* C16H14N2O (P-1): r²SCAN+rVV10 electrons per atom (filled shells, N 2p) 3.5, band centre from the valence band top (filled shells, N 2p) -5.76 eV
* DyRe2 (P63/mmc): r2SCAN meta-GGA permittivity at 633 nm (ε1) -7.6, permittivity at 633 nm (ε2) 28
* BaPd2InSb (P4/nmm): r²SCAN+rVV10 wavelength (dip in reflectance) 440 nm, reflectance (dip in reflectance) 37 %
* IrPd5 (Cmmm): r2SCAN meta-GGA magnetisation 0.18 T, spin polarisation at Fermi level -5 %
* ScV6Sn6 (P6/mmm): r2SCAN meta-GGA bulk modulus 128 GPa
* PdAgZn14 (P4/mmm): r2SCAN meta-GGA bulk modulus 101 GPa
* Mg4SnGe (P4/mmm): r2SCAN meta-GGA formation energy -0.29 eV/atom
* Ti3Te (P2_1/m): r2SCAN meta-GGA nearest neighbours (Ti–Ti) 2.77 Å, nearest neighbours (Ti–Te) 2.80 Å
* Y2Ni4GeP3 (P-4m2): r2SCAN meta-GGA mean Bader charge (Y) 1.76 e, mean Bader charge (Ni) -0.22 e, mean Bader charge (Ge) -0.04 e, mean Bader charge (P) -0.87 e
* La2SiO4Te (Pbcm): r2SCAN meta-GGA mean Bader charge (La) 2.10 e, mean Bader charge (Si) 3.29 e, mean Bader charge (O) -1.58 e, mean Bader charge (Te) -1.16 e
* Sr4Ti3TaO12 (Im-3m): r²SCAN+U magnetic moment 0.05 μB/atom
* Sc2TiNi3 (Immm): r2SCAN meta-GGA plasma frequency 3.64 eV, rms Fermi velocity 3.81 ×10⁵ m/s, resistivity times mean free path 14.9 ×10⁻¹⁶ Ω m², lowest plasma frequency 1.97 eV, highest plasma frequency 4.69 eV, resistivity times mean free path along best axis 9.85 ×10⁻¹⁶ Ω m²
* LiZnSb (F-43m): HSE06 hybrid DFT calculated band gap 1.41 eV
* Sc2AlGe2 (Immm): r2SCAN meta-GGA elastic constant (C11) 187 GPa, elastic constant (C12) 67.1 GPa, elastic constant (C13) 49.3 GPa, elastic constant (C22) 150 GPa, elastic constant (C23) 47.3 GPa, elastic constant (C33) 192 GPa
* CaPdZn2Si (Imm2): r2SCAN meta-GGA formation energy -0.50 eV/atom
* KDyMgCl6 (P-31c): r²SCAN+rVV10 electron effective mass 2.80 m_e
* Y2ScGa (P4/mmm): r2SCAN meta-GGA formation energy -0.31 eV/atom
* fcc Pu: r2SCAN meta-GGA states at the Fermi level per eV per atom of its element (Pu 6d) 0.40, states at the Fermi level per eV per atom of its element (Pu 5f) 1.79
* CoRhIr2 (I-4m2): r2SCAN meta-GGA mean Bader charge (Co) 0.55 e, mean Bader charge (Rh) -0.04 e, mean Bader charge (Ir) -0.25 e
* Fr4AgBr3 (Cmmm): r²SCAN+rVV10 volume 50.8 Å³/atom
* PdAu3Ga3 (C2/m): r2SCAN meta-GGA nearest neighbours (Pd–Ga) 2.47 Å, nearest neighbours (Au–Ga) 2.53 Å
* La5CTe4 (I4): r²SCAN+rVV10 band centre from the Fermi level (filled shells, Te 5s) -12.01 eV, electrons per atom (filled shells, Te 5p) 4.4, band centre from the Fermi level (filled shells, Te 5p) -3.75 eV
* Hf3Pd4Bi2Sb2 (I-42m): r2SCAN meta-GGA energy above hull 0.0 meV/atom, cohesive energy 4.74 eV/atom, density 10.49 g/cm³, formation energy with spin-orbit coupling -0.614 eV/atom
* LaRuPdSi2 (I-4m2): r2SCAN meta-GGA permittivity at 633 nm (ε1) -2.2, permittivity at 633 nm (ε2) 20